Crystal & Space group & Case & Theory & Remark & Result \\
\hline
LaOs2Al2B & P4/mmm, #123 & - & optB88-vdW & - & lowest q = 0 optical phonon frequency ν_opt (minus sign if imaginary) 82.50 1/cm \\
Ti4InC2P & P-6m2 & - & r2SCAN & - & E_f -1.0 eV atom⁻¹ \\
ScAg5 & P-62m, #189 & - & r²SCAN+SOC & - & E_f -0.1 eV atom⁻¹ \\
Cs2AsCl5 & I4mm, #107 & - & TPSS & - & cell volume per atom 38 Å3/atom \\
TiNiPd2 & P4/mmm, #123 & - & optB86b-vdW & - & E_f -0.6 eV atom⁻¹ \\
ScZnRhO4 & Imma & +1.5% biaxial strain in the (100) plane & r²SCAN+D3(BJ) & without LO-TO splitting & maximum zone-center phonon frequency (no LO-TO splitting) 647 1/cm \\
Cu2CdGeSe3S & P1 & - & PET-OMat-S (machine-learned potential) & - & modulus of rigidity (Hill average) 23.21 GPa; isotropic Young's modulus in the Voigt–Reuss–Hill (VRH) scheme 61.46 GPa; max. Γ phonon freq. (computed cell) 301.7 1/cm; ΔE_mix vs. I-4 Cu2CdGeSe4 and I-4 Cu2CdGeS4 2.814 meV/atom; ν_H 0.324; longitudinal wave velocity of the polycrystalline aggregate 4.123 km/s \\
In5NP3As & Imm2 & -3% uniaxial strain along [100], other dimensions held & r2SCAN & without LO-TO splitting & maximum zone-center phonon frequency (no LO-TO splitting) 431 1/cm \\
CdZn3TeSSe2 & Amm2 & - & PBEsol & - & lowest q = 0 optical phonon frequency ν_opt (minus sign if imaginary) 25.21 1/cm \\
GaAlN2 & P4/nmm, #129 & at 8 GPa & r2SCAN & without LO-TO splitting & maximum zone-center phonon frequency (no LO-TO splitting) 777 1/cm \\
CaPt3Al2 & P6/mmm, #191 & - & PBEsol & - & cell volume per atom 17 Å3/atom \\
MgGa2Se2Te2 & C2 & - & BEEF-vdW & - & lowest q = 0 optical phonon frequency ν_opt (minus sign if imaginary) 58.18 1/cm \\